Calculated properties

1. GdZr6WO16 in #97: r²SCAN atomic volume 11.3 Å3/atom
2. Sn2(AsO4)(PO4)(OH)2·2H2O in #2: r²SCAN atomic volume 11.3 Å3/atom
3. Ni2IrPt in #166: r²SCAN atomic volume 13.0 Å3/atom
4. Ag2Cu2TeO6 in #12: r²SCAN atomic volume 13.7 Å3/atom
5. ordered Mg0.5Hg0.5S in #115: r²SCAN+rVV10 atomic volume 21.3 Å3/atom
6. TiCl2 in #194: HSE06+D3 atomic volume 19.7 Å3/atom
7. ScNb2Tc2 in #139: r²SCAN atomic volume 16.9 Å3/atom
8. Ba3CrO5 in #123: r²SCAN atomic volume 16.2 Å3/atom
9. NaCuMgTe2 in #156: HSEsol atomic volume 26.7 Å3/atom
10. K3HgRu4O12 in #146: r²SCAN atomic volume 14.4 Å3/atom
11. NaLa10Ru4Rh6Si10 in #139, nonmagnetic calculation: r²SCAN atomic volume 22.2 Å3/atom
12. Sc2CF in I41/amd: GGA-PBEsol atomic volume 12.4 Å3/atom